| crystal | space group | theory | result |
|---|---|---|---|
| V6AuGa | Pm-3 | r2SCAN | electrons per atom (filled shells, V 3d) 4.0; band centre from the Fermi level (filled shells, V 3d) -1.50 eV; electrons per atom (filled shells, Au 5d) 9.4; band centre from the Fermi level (filled shells, Au 5d) -6.02 eV; electrons per atom (filled shells, Ga 4s) 1.2; band centre from the Fermi level (filled shells, Ga 4s) -7.31 eV |
| BeMgSi$_{2}$As$_{4}$ | I$\bar{4}$ | HSE06 | theoretical band gap 1.8 eV |